Computed values

tetragonal lithium ruthenium zinc phosphide (Li$_3$Ru$_2$ZnP$_3$) [P4/nmm] by DFT-r2SCAN -> net moment 0.00 μB/atom
monoclinic KSbSiS$_4$ [P2$_1$] by DFT-PBE -> net moment 0.00 μB/atom
TlCu(CN)2 [P4/mmm] by DFT-r2SCAN -> net moment 0.00 μB/atom
PbSnBr4 [Pmc21] by r²SCAN+rVV10 -> net moment 0.00 μB/atom
trigonal cesium gold selenide (CsAu$_3$Se$_2$) [P-3m1] by DFT-PBE -> net moment 0.00 μB/atom
rhombohedral Lu$_2$CO [R-3m] by DFT-r2SCAN -> net moment 0.00 μB/atom
CeOs3Al2 [P-3m1] by DFT-r2SCAN -> net moment 0.00 μB/atom
tetragonal bismuth oxysulfide (Bi$_2$O$_2$S) [I4/mmm] by vdW-DF-cx -> net moment 0.00 μB/atom